DFT results

| Formula | Case | Functional | Remark | Result |
|---|---|---|---|---|
| O-deficient site (V_O) with added S close to the a-Al₂O₃/a-InGaZn₄O₇ interface | 0.2 Å into the amorphous Al2O3 from interface 1 | HSE06 | one site in one model; a nearby site is lower; a lower state of another sort isn't counted; a lower structure may be missing; the passivant doesn't stay bonded at the defect; includes a wider rearrangement of the stack; not checked against measurements | Eb(S) at EF = EV of a-InGaZn₄O₇ (vs. free S atom, Eb > 0 means bound) 8.01 eV; dissociation energy for release of a free S atom, EF at midgap of a-InGaZn₄O₇ 3.06 eV |
| an O vacancy with added S near the interface of amorphous SiO2 on amorphous InGaZnO4 | 6.4 Å into the amorphous InGaZnO4 from interface 1 | HISS | one site in one model; a nearby site is lower; a lower state of another sort isn't counted; a lower structure may be missing; includes a wider rearrangement of the stack; not checked against measurements | binding energy of S relative to a free S atom (positive if bound), charge state +2 before and after binding 2.97 eV |